Calculated properties

Task: estimate the ωB97M-V//r2SCAN+rVV10 result for the reaction O-H* + O-SbCl2* → (O)2SbCl* + HCl (later ligand exchange; following O-H* + SbCl3 → O-SbCl2* + HCl; the grafted Sb is bonded to one O of the surface) on a-SiO2 surface, OH coverage 4.1 nm⁻² (surface cell area 1.45 nm²) (remark: r2SCAN+rVV10 missed its lab check on barriers; one patch of a glass that a learned potential made).
Answer: activation energy (largest minimum-to-saddle rise) 0.93 eV and reverse barrier (largest rise from a minimum to a saddle) 0.61 eV

Task: estimate the RPBE//r2SCAN+rVV10 result for the reaction GeH3SiH3(g) + H* → GeH3* + SiH4(g) (exchange with a surface group; the molecule's Ge atom gives one of its own H atoms to the leaving group, and takes the surface's) at a surface Ge atom on H-passivated Ge(001)-(2×1) (surface cell area 2.56 nm²) (remark: not checked against measurements; the saddle covers only part of the step).
Answer: activation energy from the adsorbed state 1.46 eV, transition state energy with respect to the isolated reactants 1.83 eV, reverse barrier from the adsorbed products 1.87 eV and effective energy barrier including the desorption step (largest climb from any state to any later state) 1.83 eV